{"compound": "cubic MoC (110) surface", "space_group": "F-43m, No. 216", "system": "9.9 Å thick", "method": "DFT-PBE", "density of states within about 0.2 eV of the Fermi level [states/eV per atom]": 0.586}
{"compound": "δ-HfN", "method": "DFT-PBEsol", "density of states within about 0.2 eV of the Fermi level [states/eV per atom]": 0.298, "mean Fermi velocity [10⁵ m/s]": 11.04}
{"compound": "orthorhombic Al3CoRhRu", "space_group": "Amm2, No. 38", "method": "DFT (LDA)", "density of states within about 0.2 eV of the Fermi level [states/eV per atom]": 0.283}
{"compound": "PtNiSi2", "space_group": "P4mm", "method": "DFT-PBE", "density of states within about 0.2 eV of the Fermi level [states/eV per atom]": 0.241, "mean Fermi velocity [10⁵ m/s]": 5.812}
{"compound": "orthorhombic Nb2LiO5 (010) surface", "space_group": "Pmmn, No. 59", "system": "18.2 Å thick", "method": "DFT (r2SCAN)", "density of states within about 0.2 eV of the Fermi level [states/eV per atom]": 0.164}
{"compound": "trigonal Sn3CuAu2 (10-10) surface", "space_group": "P-3m1, No. 164", "system": "7.4 Å thick", "method": "DFT-PBEsol", "density of states within about 0.2 eV of the Fermi level [states/eV per atom]": 0.558}
{"compound": "rutile VO2", "space_group": "P42/mnm, No. 136", "method": "DFT-PBEsol", "density of states within about 0.2 eV of the Fermi level [states/eV per atom]": 0.498, "spin polarisation near the Fermi level [%]": 86.79, "largest spin moment on one atom [μB]": 1.001}
{"compound": "FeB-type TiSi", "method": "LDA (VWN)", "density of states within about 0.2 eV of the Fermi level [states/eV per atom]": 0.301}
{"compound": "CrSi2-type TaGe2", "method": "BLYP", "density of states within about 0.2 eV of the Fermi level [states/eV per atom]": 0.379}
{"compound": "ThCd2", "space_group": "P6/mmm", "system": "(11-20) surface, 12.6 Å film", "method": "DFT-PBEsol", "remark": "doubtful", "density of states within about 0.2 eV of the Fermi level [states/eV per atom]": 0.977}
{"compound": "GeSi3C", "space_group": "Cm", "method": "DFT-PBE", "density of states within about 0.2 eV of the Fermi level [states/eV per atom]": 0.042}
{"compound": "Pt2Si", "space_group": "I4/mmm", "system": "(100) surface, 4.0 Å film", "method": "WC", "density of states within about 0.2 eV of the Fermi level [states/eV per atom]": 0.483}
{"compound": "FeNiB2", "space_group": "Pmn21", "method": "DFT-PBE", "remark": "doubtful", "density of states within about 0.2 eV of the Fermi level [states/eV per atom]": 0.365}
{"compound": "GeSb", "space_group": "Fm-3m", "system": "(001) surface, 5.7 Å film", "method": "MS2", "density of states within about 0.2 eV of the Fermi level [states/eV per atom]": 0.359}
{"compound": "tetragonal ZrCo2Si2 (100) surface", "space_group": "I4/mmm, No. 139", "system": "3.7 Å thick", "method": "PW91", "density of states within about 0.2 eV of the Fermi level [states/eV per atom]": 0.886}
{"compound": "orthorhombic Nb2TaCN2", "space_group": "Immm, No. 71", "method": "vdW-DF-cx", "density of states within about 0.2 eV of the Fermi level [states/eV per atom]": 0.419}
{"compound": "orthorhombic NiFe3Si2 (010) surface", "space_group": "Amm2, No. 38", "system": "5.8 Å thick", "method": "DFT-PBEsol", "density of states within about 0.2 eV of the Fermi level [states/eV per atom]": 0.713, "spin polarisation near the Fermi level [%]": -42.77, "largest spin moment on one atom [μB]": 2.091}
{"compound": "monoclinic Zn2Cu5 (001) surface", "space_group": "C2/m, No. 12", "system": "17.5 Å thick", "method": "DFT (LDA)", "density of states within about 0.2 eV of the Fermi level [states/eV per atom]": 0.332}
{"compound": "trigonal Pb2Al2La (10-11) surface", "space_group": "P-3m1, No. 164", "system": "3.6 Å thick", "method": "DFT-PBE", "density of states within about 0.2 eV of the Fermi level [states/eV per atom]": 0.896}
{"compound": "C38-type AlMnGe (001) surface", "system": "11.7 Å thick", "method": "PW91", "density of states within about 0.2 eV of the Fermi level [states/eV per atom]": 0.463, "spin polarisation near the Fermi level [%]": 0.55, "largest spin moment on one atom [μB]": 2.019}
{"compound": "alpha-AgF2", "space_group": "Pbca, No. 61", "system": "two-dimensional (2D) nanosheet, layer number N = 1", "method": "r²SCAN+rVV10", "density of states within about 0.2 eV of the Fermi level [states/eV per atom]": 0.773}
{"compound": "orthorhombic VHfSi4 (010) surface", "space_group": "Amm2, No. 38", "system": "3.6 Å thick", "method": "DFT-PBE", "density of states within about 0.2 eV of the Fermi level [states/eV per atom]": 1.253}
{"compound": "θ-CuAl2", "space_group": "I4/mcm, No. 140", "method": "DFT-PBE", "density of states within about 0.2 eV of the Fermi level [states/eV per atom]": 0.341}
{"compound": "orthorhombic ZnPdSc (100) surface", "space_group": "Cmcm, No. 63", "system": "4.3 Å thick", "method": "DFT-PBEsol", "density of states within about 0.2 eV of the Fermi level [states/eV per atom]": 0.779}